Computed values

Task: estimate the r2SCAN meta-GGA result for ZrTiZnGa [I-4m2, no. 119].
Answer: basal-plane ρλ 11.25 10⁻¹⁶ Ω m² and c-axis resistivity–mean free path product 30.17 10⁻¹⁶ Ω m²

Q: What does DFT (PBEsol) give for Sr3CaGa2 [P4/mmm]?
A: The basal-plane ρλ is 18.54 10⁻¹⁶ Ω m², the c-axis resistivity–mean free path product is 29.89 10⁻¹⁶ Ω m², the νH is 0.215, the longitudinal acoustic velocity (polycrystalline average) is 3.515 km/s, the transverse wave speed cT in a polycrystalline solid is 2.117 km/s and the Debye temperature ΘD from the average sound velocity is 215.7 K.

Q: What does DFT (PBEsol) give for TaWN [P4/nmm, no. 129]?
A: The basal-plane ρλ is 9.361 10⁻¹⁶ Ω m², the c-axis resistivity–mean free path product is 62.02 10⁻¹⁶ Ω m², the νH is 0.267, the longitudinal acoustic velocity (polycrystalline average) is 5.905 km/s, the transverse wave speed cT in a polycrystalline solid is 3.330 km/s and the Debye temperature ΘD from the average sound velocity is 478.3 K.

Q: What does DFT (PBEsol) give for ruthenium monoaluminide (RuAl) [I41/amd, no. 141]?
A: The basal-plane ρλ is 6.973 10⁻¹⁶ Ω m² and the c-axis resistivity–mean free path product is 14.56 10⁻¹⁶ Ω m².

Task: estimate the DFT (PBEsol) result for Pd2Ag2Al [I4/mmm, no. 139].
Answer: basal-plane ρλ 13.30 10⁻¹⁶ Ω m², c-axis resistivity–mean free path product 10.45 10⁻¹⁶ Ω m², νH 0.344, longitudinal acoustic velocity (polycrystalline average) 4.648 km/s, transverse wave speed cT in a polycrystalline solid 2.266 km/s and Debye temperature ΘD from the average sound velocity 306.4 K

Task: estimate the r2SCAN meta-GGA result for tungsten mononitride (WN) [P63mc, no. 186].
Answer: basal-plane ρλ 9.555 10⁻¹⁶ Ω m², c-axis resistivity–mean free path product 5.776 10⁻¹⁶ Ω m² and ΔE relative to Cm 320.4 meV/atom

Task: estimate the r2SCAN meta-GGA result for Rh2PdSb [I4/mmm].
Answer: basal-plane ρλ 10.69 10⁻¹⁶ Ω m² and c-axis resistivity–mean free path product 7.201 10⁻¹⁶ Ω m²

Task: estimate the DFT (PBEsol) result for CaPtZn2 [P4/mmm, no. 123].
Answer: basal-plane ρλ 10.46 10⁻¹⁶ Ω m², c-axis resistivity–mean free path product 9.485 10⁻¹⁶ Ω m², νH 0.347, longitudinal acoustic velocity (polycrystalline average) 3.722 km/s, transverse wave speed cT in a polycrystalline solid 1.803 km/s and Debye temperature ΘD from the average sound velocity 232.6 K

Task: estimate the r2SCAN meta-GGA result for LaAgZn2 [R-3m, no. 166].
Answer: basal-plane ρλ 11.15 10⁻¹⁶ Ω m² and c-axis resistivity–mean free path product 17.01 10⁻¹⁶ Ω m²

Task: estimate the DFT (PBEsol) result for Ta2Ru [I4/mmm].
Answer: basal-plane ρλ 6.997 10⁻¹⁶ Ω m² and c-axis resistivity–mean free path product 10.93 10⁻¹⁶ Ω m²

Task: estimate the SCAN+rVV10 result for metallic silver (Ag) [Fm-3m, no. 225] (biaxially strained by -1.5% in the (111) plane).
Answer: basal-plane ρλ 8.385 10⁻¹⁶ Ω m² and c-axis resistivity–mean free path product 8.589 10⁻¹⁶ Ω m²

Task: estimate the DFT (PBEsol) result for SrPtZn2Si [I4mm].
Answer: basal-plane ρλ 17.83 10⁻¹⁶ Ω m², c-axis resistivity–mean free path product 13.15 10⁻¹⁶ Ω m², νH 0.321, longitudinal acoustic velocity (polycrystalline average) 4.154 km/s, transverse wave speed cT in a polycrystalline solid 2.134 km/s and Debye temperature ΘD from the average sound velocity 267.4 K